DFT results

cubic Mg$_{4}$B$_{6}$O$_{13}$ (I$\bar{4}$3m, #217); DFT-r2SCAN; energy separation between the two highest valence bands: 0.00 eV
rhombohedral CuTaF$_{6}$ (R$\bar{3}$, #148); DFT-r2SCAN; energy separation between the two highest valence bands: 0.00 eV
kuksite (Pb$_{3}$Zn$_{3}$(TeO$_{6}$)(PO$_{4}$)$_{2}$); DFT-r2SCAN; energy separation between the two highest valence bands: 0.00 eV
monoclinic LaAlTe$_{2}$ (Pm, #6); r²SCAN+rVV10; energy separation between the two highest valence bands: 1.95 eV
Cs3Mg2PaS6 (C2/m); r²SCAN+rVV10; energy separation between the two highest valence bands: 0.06 eV
orthorhombic AgHgSI (P2$_{1}$2$_{1}$2$_{1}$, #19); r²SCAN+rVV10; energy separation between the two highest valence bands: 0.00 eV
ScAlWO6 (P-31c); DFT-r2SCAN; energy separation between the two highest valence bands: 0.00 eV
Zn2GeSiN4 (I-42m); DFT-r2SCAN; energy separation between the two highest valence bands: 0.00 eV
hexagonal RbYSe$_{2}$ (P6$_{3}$/mmc, #194); r²SCAN+rVV10; energy separation between the two highest valence bands: 0.00 eV
monoclinic Ba$_{3}$P$_{3}$N$_{7}$ (P2/c, #13); DFT-r2SCAN; energy separation between the two highest valence bands: 0.00 eV
tetragonal Rb$_{4}$AgBr$_{5}$ (I4, #79); r²SCAN+rVV10; energy separation between the two highest valence bands: 0.00 eV
tetragonal Ra$_{3}$Bi$_{2}$O$_{6}$ (I4/mmm, #139); DFT-r2SCAN; energy separation between the two highest valence bands: 1.22 eV
orthorhombic SrAlF$_{5}$ (P2$_{1}$2$_{1}$2$_{1}$, #19); DFT-r2SCAN; energy separation between the two highest valence bands: 0.00 eV
KCuZrSe3 (Cmcm); DFT-r2SCAN; energy separation between the two highest valence bands: 0.23 eV
tetragonal CdGaAlS$_{4}$ (I$\bar{4}$, #82); DFT-r2SCAN; energy separation between the two highest valence bands: 0.03 eV
triclinic C$_{10}$H$_{13}$ClN$_{4}$O$_{3}$ (P$\bar{1}$, #2); r²SCAN+rVV10; energy separation between the two highest valence bands: 0.01 eV